* Ir1 Si1 (Pnma), 0.2 at.% Ir-rich: PBEsol + dilute-defect thermodynamics (remark: the same calculation in r2SCAN missed its lab check on diffusion in compounds; the perfect crystal would probably distort at 0 K; the crystal distorts easily, so it may depend on the cell; may not be converged with the cell's size) effective activation energy of Si interstitial diffusion along the c axis at 300 °C (formation + migration) 4.40 eV